Simulation summary

formula; functional; remark; Ru-C distance in the transition state (breaking bond) [Å]; magnitude of the transition state's imaginary frequency (rigid slab) [cm-1]; net Bader charge on the adsorbate in the transition state [e]; zero-point correction to the forward barrier [eV]
dissociation of adsorbed Ru(cyclo[CCH2CH2CHCHCH2CH2CH])(CH2CHCH2)2 into Ru(CH2CHCH2)2* and cyclo[CCH2CH2CHCHCH2CH2CH]* on Ru(0001); rev-vdW-DF2; the barrier may be far too high, as the path may not begin at the reactant's lowest pose; 2.92; 89; -1.10; -0.03